Relaxed structures from a DFT study of Pd on Ga's site in Ga3AlP4 (P-43m)

They can include metastable forms and reference structures, such as a clean host or a free molecule. Learned potentials proposed many of the starting structures, and made any amorphous part.

A periodic cell (Al12Ga35P48Pd, charge -2, atomic moments summing to 0.7 μB), relaxed in r2SCAN:
96
Lattice="5.4595 10.9189 5.4595 5.4595 5.4595 -10.9189 -5.4595 10.9189 -5.4595" pbc="T T T"
P 1.329 17.685 -14.999
Ga 0.002 13.655 -13.65
Ga 2.728 10.918 -13.642
P 1.373 15.014 -12.291
P 4.074 17.735 -12.285
Ga 2.753 8.233 -10.904
Al 5.409 10.88 -10.891
Ga 2.722 13.638 -10.931
Al -0.013 16.39 -10.946
Al 5.442 16.374 -10.93
Ga 2.709 19.146 -10.934
Al 5.453 21.833 -10.914
P 1.343 12.296 -9.56
P -1.368 15.019 -9.552
P 4.089 15.005 -9.555
P 1.365 17.739 -9.563
P 6.813 17.733 -9.557
P 4.077 9.541 -9.548
P 6.811 12.256 -9.549
P 4.101 20.467 -9.544
Ga 2.777 5.492 -8.16
Ga 0.022 8.179 -8.191
Pd 5.495 8.217 -8.221
Ga -2.72 10.914 -8.187
Ga 2.746 10.903 -8.248
Ga -0.014 13.643 -8.198
Ga 5.455 13.629 -8.187
Ga 2.72 16.375 -8.192
Ga 8.194 16.381 -8.181
Ga 5.458 19.115 -8.19
Ga 2.732 21.839 -8.194
Ga 8.142 10.874 -8.132
P 4.171 6.848 -6.866
P 1.39 9.55 -6.837
P 6.796 9.538 -6.78
P -1.358 12.276 -6.819
P 4.095 12.262 -6.825
P 1.358 15.002 -6.825
P 6.823 15.007 -6.826
P 4.102 17.731 -6.825
P 9.556 17.735 -6.81
P 1.363 20.467 -6.828
P 6.814 20.466 -6.838
P 4.094 23.202 -6.822
Ga 2.73 2.733 -5.456
Ga -2.722 8.189 -5.465
Ga 2.783 8.152 -5.505
Al -5.424 10.906 -5.459
Al 0.013 10.894 -5.476
Al 5.497 10.908 -5.459
Ga 2.735 13.629 -5.468
Al -0.023 16.345 -5.453
Ga 2.732 19.097 -5.463
Al 5.464 21.832 -5.467
Al 0.009 5.456 -5.45
Ga -2.781 13.581 -5.42
Ga 8.197 13.643 -5.45
Al 5.473 16.375 -5.448
P 1.383 6.818 -4.101
P -1.339 9.536 -4.104
P 4.097 9.553 -4.101
P 1.358 12.276 -4.098
P 6.815 12.303 -4.076
P -1.401 14.998 -4.089
P 4.093 15.007 -4.095
P 9.556 15.016 -4.1
P 1.355 17.724 -4.112
P 6.843 17.739 -4.101
P 4.1 20.464 -4.099
Ga -2.741 10.919 -2.779
Ga -0.002 2.72 -2.713
Ga 2.717 5.441 -2.72
Ga 0.01 8.172 -2.745
Ga 5.454 8.177 -2.739
Ga 2.729 10.905 -2.734
Ga -0.024 13.636 -2.732
Ga 5.465 13.657 -2.711
Ga 2.728 16.372 -2.731
Ga 0.002 19.088 -2.735
P -1.351 6.823 -1.372
P 4.091 6.813 -1.359
P 1.36 9.545 -1.363
P 4.091 12.278 -1.361
P 1.357 15.007 -1.369
P 6.828 15.025 -1.361
P -1.364 17.738 -1.368
P 4.101 17.734 -1.367
P 1.368 20.45 -1.394
P 1.357 4.083 -1.345
Ga 2.712 8.166 0.012
Al 5.458 10.907 0.002
Ga 2.724 13.643 0.004
P 4.089 9.544 1.364
P 6.822 12.278 1.363
P 4.094 15.009 1.367
P 1.367 17.742 1.358

A periodic cell (Al12Ga35P48Pd, atomic moments summing to 1.9 μB), relaxed in r2SCAN:
96
Lattice="5.4595 10.9189 5.4595 5.4595 5.4595 -10.9189 -5.4595 10.9189 -5.4595" pbc="T T T"
Al 0.003 16.381 -16.372
Ga 0.002 13.655 -13.647
P 4.102 12.275 -12.274
P 1.368 15.025 -12.287
P 4.089 17.746 -12.28
P 4.099 23.208 -12.277
Ga 2.738 8.201 -10.91
Al 0.001 10.916 -10.917
Al 5.466 10.905 -10.907
Ga 2.729 13.65 -10.923
Al -0.006 16.384 -10.925
Al 5.456 16.381 -10.919
Ga 2.722 19.119 -10.926
P 1.365 12.284 -9.555
P 6.822 12.284 -9.555
P -1.372 15.015 -9.551
P 4.092 15.015 -9.555
P 1.362 17.746 -9.566
P 6.821 17.743 -9.555
P 4.094 20.475 -9.554
P 6.82 23.204 -9.554
P 4.107 9.545 -9.533
Ga 2.725 5.467 -8.186
Ga 0.003 8.191 -8.19
Pd 5.467 8.17 -8.18
Ga -2.73 10.922 -8.191
Ga 2.736 10.918 -8.188
Ga 5.459 13.649 -8.19
Ga 0.003 13.655 -8.189
Ga 2.728 16.384 -8.194
Ga 8.191 16.384 -8.185
Ga 0.001 19.105 -8.191
Ga 5.46 19.111 -8.188
Ga 2.729 21.839 -8.191
P 4.078 6.825 -6.816
P 1.366 9.559 -6.827
P 6.824 9.56 -6.836
P -1.359 12.282 -6.827
P 4.101 12.281 -6.823
P 1.37 15.018 -6.824
P 6.824 15.016 -6.826
P 4.098 17.741 -6.825
P 9.556 17.745 -6.813
P 1.364 20.474 -6.827
P 6.824 20.476 -6.825
P 4.1 23.202 -6.826
Al -0.001 5.458 -5.459
Ga -2.729 8.187 -5.458
Ga 2.726 8.192 -5.458
Al 0.004 10.92 -5.459
Al 5.458 10.907 -5.465
Ga 2.732 13.645 -5.462
Ga -2.725 13.653 -5.462
Ga 8.19 13.653 -5.456
Al 0.002 16.376 -5.457
Al 5.463 16.379 -5.458
Ga 2.732 19.107 -5.463
Ga 2.731 24.566 -5.461
P 1.358 6.824 -4.091
P -1.361 9.554 -4.099
P 4.093 9.553 -4.093
P -4.084 12.289 -4.108
P 1.364 12.288 -4.094
P 6.821 12.284 -4.101
P -1.367 15.019 -4.093
P 4.094 15.015 -4.098
P 9.552 15.023 -4.09
P 1.366 17.744 -4.098
P 6.826 17.75 -4.1
P 4.093 20.473 -4.095
Ga -2.728 5.461 -2.727
Ga 2.729 5.463 -2.725
Ga -0.001 8.191 -2.724
Ga -2.73 10.929 -2.738
Ga 2.729 10.918 -2.73
Ga -0.006 13.648 -2.729
Ga 5.453 13.643 -2.732
Ga 2.73 16.378 -2.729
Ga -0.001 19.108 -2.734
P 1.365 4.093 -1.368
P 4.098 6.825 -1.36
P 1.363 9.558 -1.361
P 4.094 12.28 -1.36
P 1.363 15.013 -1.368
P 6.819 15.01 -1.367
P 4.098 17.744 -1.366
P 1.367 20.472 -1.368
Ga 2.728 8.187 0.001
Al 5.462 10.916 0.001
Ga 2.727 13.648 0.001
Al 0 16.374 0.002
P 4.091 9.558 1.364
P 6.821 12.287 1.363
P 4.093 15.014 1.364
Ga 2.73 5.463 2.731
Ga 5.455 13.647 2.733

A periodic cell (Al12Ga35P48Pd, charge +2, atomic moments summing to 0.6 μB), relaxed in r2SCAN:
96
Lattice="5.4595 10.9189 5.4595 5.4595 5.4595 -10.9189 -5.4595 10.9189 -5.4595" pbc="T T T"
P 1.375 17.784 -14.99
Ga -0.001 13.653 -13.649
Ga 2.738 16.393 -13.625
P 4.097 12.274 -12.277
P 1.368 15.015 -12.286
P 4.082 23.193 -12.276
Al 5.428 5.486 -10.912
Ga 2.735 13.656 -10.915
Al 0.026 16.393 -10.918
Ga 2.756 19.087 -10.894
P 1.364 12.281 -9.555
P -1.374 15.025 -9.564
P 4.096 15.016 -9.551
P 6.816 23.205 -9.553
P 4.085 9.523 -9.55
P 6.819 12.285 -9.549
P 1.369 17.746 -9.54
P 4.098 20.481 -9.548
Pd 5.453 8.191 -8.187
Ga 2.717 10.931 -8.169
Ga 0.003 13.675 -8.189
Ga 5.459 13.656 -8.188
Ga 2.738 16.379 -8.181
Ga 0.002 19.109 -8.181
Ga 5.459 19.107 -8.189
Ga 2.724 21.836 -8.189
P 4.098 6.858 -6.822
P 6.831 9.492 -6.83
P 1.348 9.563 -6.826
P -1.374 12.285 -6.83
P 4.098 12.284 -6.829
P 1.368 15.019 -6.82
P 6.824 15.02 -6.826
P 4.096 17.749 -6.823
P 1.361 20.476 -6.822
P 6.814 20.49 -6.835
P 4.096 23.203 -6.831
Al 5.43 10.902 -5.469
Ga -2.717 13.694 -5.475
Ga 2.728 13.651 -5.457
Ga 8.179 13.651 -5.467
Al 0.01 16.394 -5.455
Al 5.451 16.378 -5.466
Ga 2.729 19.114 -5.461
Ga 8.161 19.105 -5.487
Al 5.451 21.84 -5.458
Ga 2.71 8.233 -5.448
Al -0.009 10.938 -5.448
P 1.357 6.822 -4.102
P -1.373 9.558 -4.099
P 4.092 9.553 -4.082
P 1.369 12.286 -4.094
P 6.826 12.269 -4.115
P -1.351 15.015 -4.092
P 4.092 15.018 -4.096
P 9.551 15.017 -4.094
P 1.366 17.759 -4.088
P 6.81 17.757 -4.103
P 4.084 20.482 -4.091
Ga 8.184 16.399 -2.763
Ga -2.728 5.463 -2.736
Ga 2.739 5.479 -2.734
Ga 0.002 8.207 -2.723
Ga 2.732 10.933 -2.721
Ga 0.01 13.649 -2.725
Ga 5.455 13.648 -2.747
Ga 2.725 16.386 -2.73
Ga -0.016 19.115 -2.73
Ga 5.445 19.116 -2.732
Ga 2.716 21.85 -2.738
P 1.363 4.1 -1.379
P 4.096 6.825 -1.358
P 1.371 9.557 -1.361
P -1.345 12.282 -1.357
P 4.1 12.295 -1.362
P 1.368 15.018 -1.369
P 6.833 15.023 -1.375
P 4.087 17.755 -1.368
P 1.357 20.491 -1.352
Al 0.019 5.46 -0.001
Ga 2.734 8.191 0
Al 0.013 10.916 0.012
Al 5.46 10.924 -0.004
Ga 2.728 13.655 -0.001
Ga 8.194 13.651 -0.011
Al 0.001 16.372 -0.002
Al 5.451 16.386 -0.015
Ga 2.717 19.112 0.004
P 4.092 9.56 1.364
P 1.367 12.29 1.366
P 6.818 12.297 1.356
P 4.096 15.022 1.356
Ga 2.727 5.454 2.704
Ga 2.725 10.921 2.725
Ga 5.455 13.656 2.718
P 4.088 12.298 4.088

A periodic cell (Al6Ga17P24Pd, charge -1, atomic moments summing to 1.3 μB), relaxed in r2SCAN:
48
Lattice="-5.4595 -5.4595 5.4595 -5.4595 5.4595 5.4595 -5.4595 0 -10.9189" pbc="T T T"
P -6.922 1.312 -6.855
Al -5.498 0.024 -5.504
Ga -8.203 2.703 -5.484
Al -10.929 -5.43 -5.422
Ga -8.195 -2.756 -5.433
Al -10.925 -0.035 -5.412
P -9.58 -4.05 -4.061
P -12.26 -1.416 -4.052
P -6.809 -1.363 -4.104
P -9.557 1.367 -4.086
Ga -13.637 -0.027 -2.735
Ga -8.135 0.044 -2.732
Ga -2.755 0.009 -2.746
Ga -10.922 2.72 -2.727
Pd -10.917 -2.738 -2.59
P -4.104 -1.37 -1.373
P -9.468 -1.308 -1.414
P -12.286 1.363 -1.367
P -6.778 1.413 -1.375
P -9.555 4.108 -1.376
Ga -8.185 -2.698 -0.037
Al -10.887 -0.015 -0.049
Al -5.458 0.012 -0.002
Ga -8.187 2.739 -0.014
P -9.56 -4.078 1.327
P -12.274 -1.366 1.324
P -6.814 -1.366 1.367
P -1.379 -1.366 1.377
P -9.545 1.363 1.354
P -4.106 1.363 1.377
P -6.83 4.103 1.368
Ga -5.482 -2.758 2.743
Ga -10.896 -2.698 2.705
Ga -13.658 0.009 2.688
Ga -8.173 0.01 2.73
Ga -10.925 2.719 2.716
Ga -5.465 2.735 2.743
Ga -2.789 -0.05 2.757
P -6.857 -4.109 4.1
P -9.534 -1.355 4.092
P -4.133 -1.414 4.12
P -12.284 1.353 4.084
P -6.813 1.359 4.119
P -4.115 4.113 4.113
Ga -8.18 -2.72 5.49
Al -10.92 -0.002 5.451
Ga -8.19 2.73 5.464
P -9.558 1.356 6.826

A periodic cell (Al6Ga17P24Pd, charge +2, net moment 1 μB), relaxed in HSE06:
48
Lattice="-5.4595 -5.4595 5.4595 -5.4595 5.4595 5.4595 -5.4595 0 -10.9189" pbc="T T T"
P -6.911 1.432 -6.792
Ga -8.136 -2.68 -5.538
Al -10.886 -0.025 -5.455
Al -5.424 0.035 -5.484
Ga -8.262 2.782 -5.403
P -9.488 -4.035 -4.143
P -6.811 -1.348 -4.139
P -9.582 1.354 -4.083
P -4.104 1.368 -4.084
P -12.267 -1.426 -4.036
Ga -8.184 -0.012 -2.791
Pd -10.928 -2.839 -2.739
Ga -13.676 -0.009 -2.688
Ga -2.739 -0.025 -2.741
Ga -10.93 2.745 -2.739
Ga -5.471 2.714 -2.711
P -9.604 -1.425 -1.429
P -4.102 -1.381 -1.376
P -6.86 1.336 -1.372
P -12.276 1.357 -1.392
P -9.565 4.101 -1.377
Ga -8.189 -2.798 -0.011
Al -10.974 -0.023 -0.017
Al -5.478 -0.023 -0.023
Al -0.056 0.033 0.002
Ga -8.202 2.721 -0.011
P -6.857 -1.372 1.332
P -9.559 1.324 1.325
P -12.299 -1.364 1.381
P -1.374 -1.358 1.358
P -4.142 1.359 1.357
P -6.832 4.075 1.359
Ga -5.466 -2.742 2.69
Ga -8.201 -0.019 2.72
Ga -2.748 0.013 2.675
Ga -10.907 2.722 2.694
Ga -5.49 2.717 2.746
Ga -13.644 0.01 2.766
P -6.833 -4.089 4.064
P -9.545 -1.374 4.109
P -4.101 -1.36 4.066
P -6.838 1.319 4.118
P -12.256 1.363 4.082
P -4.134 4.111 4.118
Ga -8.208 -2.797 5.451
Al -10.923 -0.021 5.464
Ga -8.196 2.719 5.45
P -9.541 1.339 6.813

A periodic cell (Al6Ga17P24Pd, charge +1), relaxed in HSE06 with forces of up to 0.15 eV/Å left:
48
Lattice="-5.4595 -5.4595 5.4595 -5.4595 5.4595 5.4595 -5.4595 0 -10.9189" pbc="T T T"
P -6.82 -1.32 -9.554
P -6.968 1.508 -6.717
Ga -8.085 -2.691 -5.595
Al -5.473 0.069 -5.487
Al -10.894 -0.056 -5.439
Ga -8.315 2.776 -5.345
P -9.433 -3.96 -4.222
P -6.813 -1.347 -4.142
P -9.613 1.34 -4.054
P -4.11 1.365 -4.084
P -12.208 -1.48 -4.012
Ga -8.225 -0.057 -2.769
Pd -10.928 -3.007 -2.741
Ga -13.635 -0.055 -2.708
Ga -2.739 -0.018 -2.738
Ga -5.475 2.72 -2.711
Ga -10.926 2.761 -2.738
P -9.659 -1.479 -1.459
P -4.102 -1.386 -1.375
P -12.24 1.341 -1.426
P -6.873 1.328 -1.385
P -9.576 4.142 -1.379
Ga -8.215 -2.784 -0.025
Al -10.964 -0.054 -0.033
Al -5.48 -0.015 -0.024
Ga -8.216 2.73 -0.029
P -6.859 -1.374 1.326
P -9.569 1.325 1.318
P -12.311 -1.355 1.393
P -4.135 1.359 1.356
P -6.839 4.074 1.357
Ga -5.456 -2.738 2.691
Ga -8.201 -0.011 2.719
Ga -13.667 0.056 2.725
Ga -2.727 0.058 2.718
Ga -10.921 2.723 2.694
Ga -5.484 2.719 2.746
P -6.826 -4.089 4.065
P -9.539 -1.374 4.118
P -4.087 -1.354 4.054
P -6.832 1.317 4.126
P -12.267 1.36 4.088
P -4.134 4.112 4.118
Al -5.469 -5.394 5.466
Ga -8.184 -2.786 5.468
Al -10.921 -0.014 5.467
Ga -8.181 2.733 5.468
P -9.523 1.33 6.823

A periodic cell (Al6Ga17P24Pd, net moment 3 μB), relaxed in HSE06:
48
Lattice="-5.4595 -5.4595 5.4595 -5.4595 5.4595 5.4595 -5.4595 0 -10.9189" pbc="T T T"
P -9.556 -1.367 -6.819
P -6.835 1.358 -6.818
Ga -8.185 -2.73 -5.46
Al -10.91 0.003 -5.455
Al -5.447 0.006 -5.463
Ga -8.19 2.728 -5.459
P -9.545 -4.096 -4.095
P -6.821 -1.362 -4.1
P -9.551 1.363 -4.089
Pd -10.92 -2.73 -2.726
Ga -13.65 -0.001 -2.726
Ga -8.182 -0.001 -2.735
Ga -2.728 -0.004 -2.731
Ga -10.917 2.729 -2.729
P -15.014 -1.361 -1.358
P -9.545 -1.361 -1.359
P -4.095 -1.364 -1.364
P -12.283 1.365 -1.368
P -6.82 1.367 -1.365
P -9.549 4.093 -1.363
Ga -8.183 -2.733 -0.001
Al -10.923 0.003 -0.004
Al -5.457 0.003 0.001
Al -0.009 0.007 0.005
Ga -8.184 2.728 0
P -9.547 -4.092 1.367
P -12.279 -1.366 1.36
P -6.82 -1.362 1.366
P -9.548 1.364 1.365
P -4.095 1.365 1.367
P -6.819 4.094 1.365
Ga -10.915 -2.73 2.727
Ga -5.458 -2.732 2.732
Ga -13.646 -0.002 2.731
Ga -8.187 -0.002 2.729
Ga -2.727 -0.004 2.728
Ga -10.917 2.729 2.728
Ga -5.457 2.729 2.732
P -6.827 -4.092 4.092
P -9.554 -1.361 4.093
P -12.277 1.365 4.094
P -6.824 1.363 4.094
Ga -8.189 -2.732 5.459
Al -10.917 0.002 5.46
Ga -8.189 2.728 5.457
P -6.829 -1.361 6.819
P -9.553 1.368 6.823
P -6.825 4.092 6.824

A periodic cell (Al6Ga17P24Pd, charge -1, net moment 2 μB), relaxed in HSE06:
48
Lattice="-5.4595 -5.4595 5.4595 -5.4595 5.4595 5.4595 -5.4595 0 -10.9189" pbc="T T T"
P -6.814 -1.327 -9.54
Ga -8.19 0.031 -8.153
P -6.9 1.408 -6.761
Ga -8.139 -2.742 -5.503
Al -5.487 0.04 -5.472
Al -10.887 -5.42 -5.446
Al -10.921 -0.031 -5.426
Ga -8.234 2.718 -5.418
P -9.469 -4.056 -4.159
P -12.251 -1.407 -4.053
P -6.813 -1.363 -4.102
P -9.577 1.359 -4.065
Pd -10.914 -2.879 -2.732
Ga -13.627 -0.03 -2.739
Ga -8.208 -0.031 -2.721
Ga -2.728 0.003 -2.73
Ga -10.917 2.739 -2.73
P -6.817 -4.091 -1.363
P -9.585 -1.407 -1.403
P -4.091 -1.365 -1.361
P -12.255 1.358 -1.395
P -6.832 1.366 -1.372
P -9.56 4.132 -1.378
Ga -8.201 -2.715 -0.021
Al -10.912 -0.03 -0.031
Al -5.461 0.01 -0.001
Ga -8.202 2.746 -0.018
P -9.546 -4.092 1.361
P -12.277 -1.373 1.365
P -6.824 -1.36 1.361
P -9.554 1.359 1.35
P -4.098 1.368 1.363
P -6.824 4.093 1.363
Ga -10.914 -2.733 2.725
Ga -5.461 -2.733 2.735
Ga -13.64 0.028 2.694
Ga -8.187 0.007 2.731
Ga -10.918 2.728 2.723
Ga -5.457 2.727 2.736
P -6.828 -4.092 4.099
P -9.553 -1.359 4.1
P -4.096 -1.371 4.096
P -6.819 1.358 4.111
P -4.104 4.096 4.102
Ga -8.172 -2.713 5.48
Al -10.915 0.011 5.463
Ga -8.173 2.746 5.477
P -9.542 1.367 6.832

A periodic cell (Al6Ga17P24Pd, charge -2, net moment 1 μB), relaxed in HSE06:
48
Lattice="-5.4595 -5.4595 5.4595 -5.4595 5.4595 5.4595 -5.4595 0 -10.9189" pbc="T T T"
P -6.807 -1.32 -9.536
Ga -8.16 0.052 -8.123
P -9.526 -1.369 -6.8
P -6.845 1.446 -6.793
Ga -8.133 -2.773 -5.477
Al -5.504 0.054 -5.484
Al -10.859 -5.409 -5.428
Al -10.947 -0.058 -5.42
Ga -8.227 2.686 -5.434
P -9.517 -4.017 -4.124
P -6.799 -1.363 -4.093
P -9.581 1.326 -4.056
Ga -13.607 -0.065 -2.769
Pd -10.906 -2.738 -2.724
Ga -5.456 -2.721 -2.713
Ga -8.211 -0.062 -2.683
Ga -2.721 0.009 -2.727
Ga -10.911 2.73 -2.726
P -6.82 -4.093 -1.351
P -12.238 1.326 -1.396
P -6.815 1.373 -1.378
P -9.557 4.139 -1.372
P -9.519 -1.434 -1.324
P -4.082 -1.352 -1.342
Ga -8.157 -2.696 0.032
Al -10.871 -0.055 -0.028
Al -5.461 0.019 0.015
Ga -8.198 2.745 -0.022
P -12.297 -1.365 1.35
P -9.543 -4.098 1.361
P -6.787 -1.353 1.409
P -9.56 1.378 1.363
P -4.078 1.365 1.358
P -6.818 4.101 1.354
Ga -10.929 -2.72 2.697
Ga -8.18 0.03 2.735
Ga -13.664 0.055 2.673
Ga -5.442 2.733 2.724
Ga -5.436 -2.723 2.771
P -6.821 -4.099 4.11
P -9.577 -1.35 4.06
P -6.801 1.377 4.11
P -4.102 4.095 4.102
Ga -8.203 -2.693 5.435
Al -10.904 0.019 5.457
Ga -8.164 2.746 5.491
P -6.837 -1.443 6.799
P -9.544 1.371 6.847

A periodic cell (Al6Ga17P24Pd, charge -3), relaxed in HSE06:
48
Lattice="-5.4595 -5.4595 5.4595 -5.4595 5.4595 5.4595 -5.4595 0 -10.9189" pbc="T T T"
P -6.808 -1.349 -9.55
Ga -8.163 -0.002 -8.108
P -6.786 1.362 -6.853
P -9.557 -1.399 -6.79
Al -5.524 -0.001 -5.486
Ga -8.156 2.637 -5.512
Ga -8.201 -2.82 -5.426
P -9.567 -4.098 -4.083
P -12.254 -1.388 -4.091
P -6.827 -1.393 -4.08
P -9.554 1.343 -4.095
P -4.081 1.343 -4.132
Pd -10.907 -2.744 -2.74
Ga -5.472 -2.735 -2.712
Ga -8.214 -0.038 -2.686
Ga -2.719 0.009 -2.74
Ga -10.909 2.701 -2.74
P -9.559 -1.389 -1.388
P -4.083 -1.36 -1.356
P -12.26 1.344 -1.383
P -6.791 1.383 -1.379
P -9.555 4.109 -1.383
Ga -8.209 -2.672 -0.038
Al -16.294 -0.001 0.015
Al -10.86 -0.038 -0.05
Al -5.45 0.015 0.01
Ga -8.195 2.735 -0.027
P -12.26 -1.4 1.311
P -6.809 4.098 1.341
P -6.804 -1.363 1.383
P -4.052 1.349 1.35
P -9.561 1.381 1.368
Ga -13.657 -0.006 2.632
Ga -10.9 -2.731 2.68
Ga -8.181 0.021 2.725
Ga -5.422 2.724 2.697
Ga -5.462 -2.729 2.762
P -6.816 -4.119 4.116
P -9.56 -1.366 4.064
P -12.305 1.348 4.087
P -6.796 1.384 4.076
P -4.07 4.07 4.065
Al -10.91 0.019 5.434
Ga -8.145 -2.671 5.477
Al -5.495 -0.037 5.491
Ga -8.165 2.732 5.473
P -9.568 1.381 6.828
Ga -8.14 -0.038 8.127

A periodic cell (Al6Ga17P24Pd, charge -2, net moment 1 μB), relaxed in HSE06:
48
Lattice="-5.4595 -5.4595 5.4595 -5.4595 5.4595 5.4595 -5.4595 0 -10.9189" pbc="T T T"
P -6.809 -1.345 -9.551
Ga -8.163 0.001 -8.119
P -9.565 -1.388 -6.802
P -6.813 1.345 -6.787
Al -5.486 -0.009 -5.472
Ga -8.174 2.669 -5.484
Ga -8.174 -2.782 -5.449
P -9.479 -4.092 -4.068
P -6.802 -1.392 -4.089
P -12.277 -1.301 -4.087
P -9.558 1.355 -4.091
Pd -10.954 -2.787 -2.799
Ga -8.202 -0.039 -2.727
Ga -2.706 0.007 -2.731
Ga -10.907 2.717 -2.738
P -9.584 -1.433 -1.46
P -14.997 -1.362 -1.367
P -4.083 -1.366 -1.369
P -12.261 1.357 -1.389
P -6.805 1.359 -1.384
P -9.539 4.1 -1.379
Ga -8.212 -2.711 -0.064
Al -10.891 -0.058 -0.075
Al -16.306 0.028 0.042
Al -5.442 0.011 0.002
Ga -8.183 2.727 -0.023
P -9.528 -4.113 1.341
P -12.245 -1.407 1.328
P -6.828 -1.365 1.344
P -9.555 1.344 1.331
P -6.805 4.095 1.348
P -4.059 1.356 1.363
Ga -10.887 -2.743 2.702
Ga -5.474 -2.718 2.742
Ga -13.615 -0.028 2.668
Ga -8.18 0.01 2.716
Ga -10.911 2.708 2.725
Ga -5.424 2.739 2.713
P -6.809 -4.101 4.12
P -9.541 -1.369 4.082
P -12.271 1.342 4.085
P -6.806 1.387 4.066
Al -10.901 0.007 5.447
Ga -8.139 -2.679 5.498
Al -5.484 -0.004 5.469
Ga -8.166 2.738 5.464
P -9.575 1.396 6.821
Ga -8.184 0.007 8.151

A periodic cell (Al6Ga17P24Pd, charge +3), relaxed in HSE06:
48
Lattice="-5.4595 -5.4595 5.4595 -5.4595 5.4595 5.4595 -5.4595 0 -10.9189" pbc="T T T"
P -6.85 1.387 -6.836
Ga -8.176 -2.656 -5.49
Al -10.873 0.012 -5.473
Al -5.386 0.012 -5.468
Ga -8.225 2.801 -5.436
P -9.572 -4.044 -4.061
P -12.283 -1.398 -4.067
P -6.812 -1.343 -4.124
P -9.558 1.372 -4.099
P -4.105 1.379 -4.074
Ga -8.16 0.025 -2.798
Pd -10.941 -2.727 -2.714
Ga -13.689 0.019 -2.665
Ga -2.741 -0.02 -2.735
Ga -10.931 2.743 -2.73
Ga -5.467 2.725 -2.702
P -9.571 -1.396 -1.397
P -4.104 -1.371 -1.372
P -6.851 1.349 -1.361
P -12.302 1.375 -1.358
P -9.554 4.073 -1.363
Ga -8.167 -2.802 0.016
Al -10.986 0.008 0.009
Al -5.476 -0.02 -0.018
Al -0.095 0.02 0.01
Ga -8.184 2.718 0.013
P -6.849 -1.363 1.345
P -9.55 1.331 1.339
P -12.301 -1.353 1.388
P -4.145 1.367 1.367
P -6.829 4.088 1.372
Ga -5.465 -2.741 2.694
Ga -8.198 -0.018 2.726
Ga -2.75 -0.004 2.651
Ga -10.9 2.724 2.703
Ga -13.65 0 2.805
Ga -5.495 2.725 2.751
P -6.834 -4.081 4.066
P -9.547 -1.361 4.111
P -4.105 -1.354 4.072
P -6.843 1.33 4.113
P -12.253 1.37 4.086
P -4.135 4.123 4.127
Ga -8.227 -2.803 5.437
Ga -8.211 2.713 5.441
Al -10.925 -0.02 5.471
P -9.544 1.341 6.813
P -6.845 4.074 6.818

A periodic cell (Al6Ga17P24Pd, charge -1), relaxed in HSE06:
48
Lattice="-5.4595 -5.4595 5.4595 -5.4595 5.4595 5.4595 -5.4595 0 -10.9189" pbc="T T T"
P -6.808 -1.302 -9.533
Ga -8.159 0.103 -8.154
P -9.498 -1.344 -6.825
P -6.889 1.532 -6.757
Ga -8.077 -2.74 -5.541
Al -5.479 0.101 -5.493
Al -10.894 -5.361 -5.424
Al -10.946 -0.101 -5.419
Ga -8.297 2.719 -5.381
P -9.483 -3.93 -4.163
P -6.782 -1.342 -4.129
P -9.606 1.294 -4.041
Ga -13.609 -0.103 -2.765
Ga -5.511 2.73 -2.762
Pd -10.915 -2.773 -2.729
Ga -8.223 -0.108 -2.699
Ga -2.725 -0.014 -2.73
Ga -10.918 2.736 -2.732
P -12.225 1.296 -1.417
P -6.855 1.345 -1.383
P -9.572 4.155 -1.385
P -9.503 -1.533 -1.307
P -4.087 -1.369 -1.348
Al -10.888 -0.099 -0.038
Al -5.474 0.004 0.002
Ga -8.212 2.748 -0.033
Ga -8.112 -2.736 0.076
P -9.564 1.349 1.33
P -9.542 -4.09 1.385
P -6.777 -1.356 1.42
P -12.339 -1.344 1.365
P -4.118 1.372 1.352
P -6.822 4.087 1.351
Ga -8.189 0.02 2.731
Ga -13.676 0.101 2.696
Ga -10.904 2.735 2.715
Ga -5.465 2.734 2.748
Ga -5.408 -2.728 2.76
P -9.602 -1.36 4.041
P -6.83 -4.091 4.078
P -6.809 1.347 4.13
P -12.257 1.373 4.105
P -4.129 4.122 4.128
Ga -8.261 -2.735 5.383
Al -10.903 0.006 5.458
Ga -8.161 2.745 5.491
P -6.872 -1.536 6.771
P -9.522 1.347 6.843

A periodic cell (Al6Ga17P24Pd, charge +1, net moment 2 μB), relaxed in HSE06:
48
Lattice="-5.4595 -5.4595 5.4595 -5.4595 5.4595 5.4595 -5.4595 0 -10.9189" pbc="T T T"
P -6.817 -1.348 -9.549
P -9.526 -1.346 -6.835
P -6.859 1.454 -6.797
Ga -8.128 -2.694 -5.51
Al -5.423 0.05 -5.479
Al -10.9 -0.037 -5.446
Ga -8.246 2.768 -5.412
P -9.516 -4.011 -4.121
P -6.793 -1.341 -4.126
P -9.57 1.341 -4.076
Ga -8.188 -0.036 -2.753
Pd -10.916 -2.732 -2.727
Ga -13.648 -0.031 -2.709
Ga -2.725 -0.017 -2.73
Ga -10.917 2.74 -2.73
Ga -5.48 2.725 -2.728
P -4.09 -1.37 -1.359
P -12.262 1.343 -1.383
P -6.846 1.342 -1.372
P -9.555 4.111 -1.371
P -9.528 -1.445 -1.334
Ga -8.136 -2.772 0.044
Al -10.936 -0.033 -0.007
Al -5.467 -0.009 -0.006
Ga -8.191 2.729 -0.01
P -9.552 1.344 1.338
P -9.547 -4.088 1.386
P -6.811 -1.361 1.379
P -12.308 -1.349 1.38
P -4.123 1.366 1.363
P -6.821 4.087 1.361
Ga -5.433 -2.731 2.726
Ga -8.189 0 2.73
Ga -2.715 0.043 2.704
Ga -10.897 2.731 2.713
Ga -5.476 2.727 2.747
Ga -13.654 0.042 2.753
P -6.823 -4.085 4.075
P -9.565 -1.363 4.08
P -6.82 1.339 4.123
P -12.252 1.368 4.096
P -4.125 4.117 4.122
Ga -8.236 -2.772 5.415
Al -5.489 -5.411 5.476
Al -10.908 -0.008 5.465
Ga -8.182 2.729 5.467
P -6.856 -1.448 6.806
P -9.53 1.346 6.83
